Simulation summary

[DFT-r2SCAN] tetragonal MnRh₅Zn₂ (I4/mmm): quadrupole coupling size (Zn) = 4.17 MHz, highest NQR line (Zn) = 1.25 MHz
[r²SCAN shifted to the HSE06 gap] Li2SrSiO4 (I-42m): refractive index at 589 nm (across c) = 1.67, refractive index at 589 nm (along c) = 1.69
[DFT-r2SCAN] Y2Ni4GeAs3 (P-4m2): absorption of a small sphere in water (400 to 700 nm) = 17 μm²/μm³, absorption of a small sphere in water (700 to 1350 nm) = 7.6 μm²/μm³
[DFT-r2SCAN] tetragonal MnIr₄Al₅ (P4/mmm) (remark: metallic, and in good metals electrons carry most of the heat): bulk over shear modulus = 1.66, longitudinal sound speed = 5.49 km/s, transverse sound speed = 3.17 km/s, mean sound speed = 3.52 km/s, Debye temperature = 440 K, minimum lattice thermal conductivity = 1.2 W/(m K)
[DFT-HSE06] tetragonal KBaSbO₄ (I4mm): theoretical band gap = 3.82 eV
[DFT-r2SCAN] tetragonal YMnCuGe₂ (I4̄m2): quadrupole coupling size (Ge) = 33.7 MHz, highest NQR line (Ge) = 5.13 MHz
[DFT-r2SCAN] tetragonal Hf₄FeBi₂ (I4/mcm): field gradient Vzz (Bi) = 16.4 ×10²¹ V/m², field gradient's asymmetry (Bi) = 0.30, quadrupole coupling size (Bi) = 168 MHz, highest NQR line (Bi) = 27.8 MHz
[DFT-r2SCAN] rhombohedral Ca₄TiTa₃N₈ (R3̄m): wavelength (dip in reflectance) = 690 nm, reflectance (dip in reflectance) = 13 %
[DFT-r2SCAN] rhombohedral Sc₂MgHfRh₄ (R3̄m): bulk modulus = 156 GPa
[DFT-r2SCAN] tetragonal CoAlGe (P4/nmm): nearest neighbours (Co–Ge) = 2.44 Å, nearest neighbours (Co–Al) = 2.47 Å
[DFT-r2SCAN] rhombohedral V₃W₃Al₂ (R32): interband ε2 (3 eV) = 22, interband ε2 (5 eV) = 11
[DFT-r2SCAN] triclinic SrLaTa₂O₃N₃ (P1): electrons per atom (filled shells, O 2p) = 5.0, band centre from the valence band top (filled shells, O 2p) = -4.20 eV, electrons per atom (filled shells, N 2p) = 4.2, band centre from the valence band top (filled shells, N 2p) = -2.28 eV